compound	space group	case	expt.	method	remark	electron affinity [eV]
Ca1 F12 Sb2	-	neutral F vacancy (VF) (site 1 of 6) in a sheet, 30-atom simulation cell	-	r²SCAN	doubtful	6.96
As1 In3 S1 Se2	No. 31	(100) slab, d_slab = 6.2 Å	-	r²SCAN	-	4.37
BaAuSn	Imm2	(100) surface, 4.9 Å film	-	GGA-PBEsol	-	2.86
F6 Fe1 Y1	No. 12	(100) slab, d_slab = 10.5 Å	-	GGA-PBEsol	-	7.52
Au1 Ba2 I1 O2	No. 166	(11-20) slab, d_slab = 6.5 Å	-	HSE	-	1.66
Bi1 Br6 Cs1 Ge1	No. 149	(11-20) slab, d_slab = 14.5 Å	-	WC	-	3.68
Ge2 Mg1 O6 Sn1	No. 15	(001) slab, d_slab = 8.0 Å	-	r²SCAN+rVV10	-	3.63
Ge1 Mg2 O6 Si1	No. 14	(010) slab, d_slab = 10.1 Å	-	HSE	-	2.83
Pb1 Se1	No. 194	(11-20) slab, d_slab = 8.4 Å	Pb1 Se1 (Fm-3m): electron affinity 4.2 eV	HSE	-	3.56
Mg2 P4 Si1 Sn1	No. 82	(100) slab, d_slab = 11.6 Å	-	N12-SX	-	3.53
O3 Pb1 Sn1	No. 12	(100) slab, d_slab = 12.5 Å	-	HSE	-	4.14
Cd1 Mg2 S4 Zn1	No. 8	(010) slab, d_slab = 4.0 Å	-	r²SCAN	-	3.11